Formula; Case; Theory; Shortest Mo-Mo distance within the cluster [Å]; Shortest distance to a surface H atom [Å]; Net Bader charge on the cluster [e]; Net Hirshfeld spin moment on the cluster [μB]; Adhesion energy against the free cluster frozen in this shape (positive if bound) [eV]
3-atom molybdenum cluster on the α-cristobalite SiO2(101) surface functionalized with 4.9 Si-CH3 groups/nm²; lowest-energy 2D structure, lying flat; r2SCAN+rVV10; 2.14; 2.16; 0.15; 1.9; 0.74